Q: What does PBEsol give for a (100) surface slab of InCuAu₃ (~8 Å thick, indexed on the ordered crystal's axes, outermost In replaced by Ag)?
A: The mean NN distance is 2.621 Å, the distance between the outermost atomic planes is 6.317 Å and the nearest-neighbour separation between a substitutional atom and the host film is 2.647 Å.

Task: estimate the r²SCAN result for AlWN₂ (112̄0) [#156] (d_slab = 6.0 Å).
Answer: mean NN distance 1.871 Å, geometric slab thickness excluding atomic radii 4.736 Å and minimum atomic pair distance r_min 1.765 Å

Task: estimate the r²SCAN result for Ti₃HfC₂N₂ (110) [#99] (d_slab = 4.4 Å).
Answer: mean NN distance 2.076 Å, geometric slab thickness excluding atomic radii 2.272 Å and minimum atomic pair distance r_min 2.000 Å

Task: estimate the r²SCAN result for ZnCa₃ (010) [#62] (d_slab = 5.0 Å).
Answer: mean NN distance 3.006 Å, geometric slab thickness excluding atomic radii 3.516 Å and minimum atomic pair distance r_min 2.968 Å

Q: What does r²SCAN give for Au₅Sc (101̄0) [#189] (d_slab = 8.6 Å)?
A: The mean NN distance is 2.764 Å, the geometric slab thickness excluding atomic radii is 7.106 Å and the minimum atomic pair distance r_min is 2.666 Å.

Task: estimate the r²SCAN result for Y₅P₄Sb (112̄0) [#166] (d_slab = 4.0 Å).
Answer: mean NN distance 2.684 Å, geometric slab thickness excluding atomic radii 2.937 Å and minimum atomic pair distance r_min 2.647 Å

Task: estimate the r²SCAN result for MoTa₂O₆ (001) [#136] (d_slab = 12.8 Å).
Answer: mean NN distance 1.970 Å, geometric slab thickness excluding atomic radii 11.54 Å and minimum atomic pair distance r_min 1.930 Å

Task: estimate the PBEsol result for a (0001) film of Fe2Co2Ge (about 12 Å thick (on the ordered crystal's own axes), with Mn for the outermost Fe).
Answer: mean NN distance 2.388 Å, distance between the outermost atomic planes 11.46 Å and nearest-neighbour separation between a substitutional atom and the host film 2.476 Å

Q: What does r²SCAN give for CrMoNbTa (110) [#216] (d_slab = 8.9 Å)?
A: The mean NN distance is 2.643 Å, the geometric slab thickness excluding atomic radii is 6.646 Å and the minimum atomic pair distance r_min is 2.601 Å.

Q: What does PBEsol give for a (110) film of TiAuZn2 (about 9 Å thick, with Mg for the outermost Zn)?
A: The mean NN distance is 2.654 Å, the distance between the outermost atomic planes is 8.291 Å and the nearest-neighbour separation between a substitutional atom and the host film is 2.769 Å.

Task: estimate the r²SCAN result for In₂IrCa (010) [#63] (d_slab = 10.4 Å).
Answer: mean NN distance 2.818 Å, geometric slab thickness excluding atomic radii 8.803 Å and minimum atomic pair distance r_min 2.720 Å

Task: estimate the r²SCAN result for Zn₂RuZr₃ (101̄0) [#164] (d_slab = 12.0 Å).
Answer: mean NN distance 2.768 Å, geometric slab thickness excluding atomic radii 11.04 Å and minimum atomic pair distance r_min 2.700 Å

Q: What does PBEsol give for the (100) surface of Np2Rh2In [P4/mbm] (7.5 Å film)?
A: The mean NN distance is 2.713 Å, the geometric slab thickness excluding atomic radii is 5.931 Å and the minimum atomic pair distance r_min is 2.674 Å.

Q: What does PBEsol give for a (100) surface slab of GaVHf (~9 Å thick, indexed on the ordered crystal's axes, outermost Ga replaced by In)?
A: The mean NN distance is 2.596 Å, the distance between the outermost atomic planes is 8.429 Å and the nearest-neighbour separation between a substitutional atom and the host film is 2.776 Å.

Task: estimate the HSE06 result for BaSe₃ (001) [#63] (d_slab = 8.8 Å).
Answer: mean NN distance 2.579 Å, geometric slab thickness excluding atomic radii 6.430 Å and minimum atomic pair distance r_min 2.358 Å

Task: estimate the PBEsol result for a (112̄0) surface slab of ZnHf₂N (~10 Å thick, indexed on the ordered crystal's axes, outermost Zn replaced by Cd).
Answer: mean NN distance 2.323 Å, distance between the outermost atomic planes 8.493 Å and nearest-neighbour separation between a substitutional atom and the host film 2.981 Å